| formula | symmetry | case | method | remark | binding energy to the dislocation (positive if they attract) [eV] |
|---|---|---|---|---|---|
| cubic Cu | Fm-3m, #225 | Re_Cu at the 60° 1/2⟨110⟩ dislocation, 1/2⟨110⟩(111) slip system, dislocation line along ⟨110⟩, one defect every 7.6 Å along the dislocation | DFT (PBEsol) | the same calculation in r2SCAN missed its lab check | 0.09 |